Calculated properties

| Formula | Space group | System | Method | Remark | Result |
|---|---|---|---|---|---|
| amorphous Ga-Zn oxide (Ga:Zn = 2:1) | - | O atom (neighbours Ga at 1.87 Å (which has 3 O), Ga at 1.88 Å (5 O), Ga at 1.98 Å (5 O); 3.06 Å from the defect) at an O vacancy (charge 0; the missing O was bonded to 3 Ga; nearest metals Ga at 1.4 Å, Ga at 1.6 Å, Ga at 2.0 Å, Zn at 3.4 Å and Ga at 3.5 Å) | HSE06 on r²SCAN geometries | such values missed their lab check; a learned potential made the glass | C_Q (e²qQ/h) of ¹⁷O 5.09 MHz; electric field gradient asymmetry parameter 0.56 |
| amorphous In-Ga-Zn oxide (In:Ga:Zn = 1:4:1) | - | O atom (neighbours Ga at 1.78 Å (which has 3 O), Ga at 1.85 Å (4 O); H at 2.20 Å; 2.04 Å from the defect) at an O vacancy with one H 3.7 Å away (charge 0; as H on metal; the missing O was bonded to 3 Ga; the metals nearest to the vacant site are Ga at 1.5 Å, Zn at 2.1 Å, Ga at 2.6 Å, Ga at 3.1 Å and In at 4.0 Å) | HSE06 on r²SCAN geometries | not checked against measurements; a learned potential made the glass; this form is never the stable one in HSE06 | ¹⁷O Fermi contact term -22.0 MHz; ¹⁷O hyperfine principal value (smallest in magnitude) -4.7 MHz; principal value of A(¹⁷O) with the second-largest magnitude -5.5 MHz; principal ¹⁷O hyperfine coupling constant of largest magnitude -55.8 MHz |
| BaZrO3 | Pm-3m, No. 221 | cubic perovskite, uniaxial tensile stress along [111], all other stress components zero | r2SCAN | past the first instability in r2SCAN | transverse strain along [1-10] at 52.5% tensile strain -7.1 %; transverse strain along [1-10] at 55% tensile strain -7.3 %; transverse strain along [1-10] at 57.5% tensile strain -7.4 % |
| the reaction CH3C* → CH2C* + H* on Al/Cu-terminated η2-CuAl(001) (axes b < c < a) | - | - | r²SCAN+rVV10//rev-vdW-DF2 | the same calculation in rev-vdW-DF2 missed its lab check | activation energy (Ea) relative to the adsorbed reactant state 1.32 eV |